Computed values

PBEsol+D3 run on Rb3K3Hg3TeSe2 (space group Imm2) (remark: doubtful: it includes the strain energy of another functional's geometry) finished: RbKHgTe–RbKHgSe mixing energy (F-43m endmembers as reference) = -1.652 meV/atom
PET-OMAD-S (machine-learned potential) run on BaClBr (space group Pnma) finished: atomic volume = 32.4 Å³/atom
DFT-LDA run on Hf4CN3 (space group Pm-3m) finished: atomic volume = 11.3 Å³/atom
r2SCAN meta-GGA run on NaLi3Cl2I2 (space group C2) finished: εs = 5.0
r2SCAN meta-GGA run on wurtzite BeS finished: lowest optical-branch frequency at the BZ center (negative for an imaginary mode) = 165.8 cm^-1
r2SCAN meta-GGA run on Mn-Rh-Pt-Al compound MnRhPtAl (space group F-43m) finished: lowest optical-branch frequency at the BZ center (negative for an imaginary mode) = 160.9 cm^-1
r2SCAN meta-GGA run on Co2HfSi2 (cobalt hafnium silicide) (space group I4/mmm), -3% (100) biaxial strain finished: electron-phonon coupling parameter = 0.221, electron mean free path at 300 K = 11.50 nm
PET-OMAD-S (machine-learned potential) run on KScS2 (space group R-3m) finished: enthalpy of formation = -1.82 eV atom⁻¹
r2SCAN meta-GGA run on Ag2ZrP2 (silver zirconium phosphide) (space group P-3m1) finished: lowest optical-branch frequency at the BZ center (negative for an imaginary mode) = 77.89 cm^-1
r2SCAN meta-GGA run on In3Ga3As4P2 (space group P3m1) finished: effective mass of electrons = 0.05 mₑ
HSE06 hybrid DFT run on GaAlN2 (gallium aluminum nitride) (space group R3m), at 2 gigapascals finished: calculated Eg = 4.15 eV
DFT (PBEsol) run on Zr-Cu-Ga compound ZrCu2Ga (space group P63/mmc) finished: electron-phonon resistivity at 300 K = 33.8 micro-ohm cm
HSE06 hybrid DFT run on SrCa2F6 (strontium calcium fluoride) (space group P-31m), +0.8% (0001) biaxial strain finished: cell length a = 5.998 Å, cell length c = 4.941 Å, crystal density = 3.039 g/cc, nearest-neighbor distance averaged over all atoms = 2.289 Å, d_min(F–first shell) = 2.268 Å, first-shell F bond distance (max.) = 2.460 Å
BEEF-vdW run on LiCuH (space group P4/mmm) finished: atomic volume = 9.6 Å³/atom
r2SCAN meta-GGA run on Ti-Al compound Ti5Al2 (space group C2/m) finished: atomic volume = 16.6 Å³/atom
PET-MAD-S 1.6+D3(BJ) (machine-learned potential) run on Cu2Ga2Se3Te (space group C2) (remark: without LO-TO splitting) finished: top zone-centre optical mode = 235 cm^-1